compound, case, method, remark, "core-level Cl 2p3/2 binding-energy shift (relative to Cl bonded to H in gaseous HCl, after adding the adsorbate-free surface's work function) [eV]"
clean Ir(111), "Cl atom (bonded to 2 Ir of the surface) of the adsorbed product of the step MoCl4* → MoCl3* + Cl* (earlier: MoCl5 dissociates at its bond to Cl), 0.98 nm⁻² coverage", PBEsol ΔSCF on r2SCAN+rVV10 geometries, not checked against measurements; the product may have lower forms, -3.51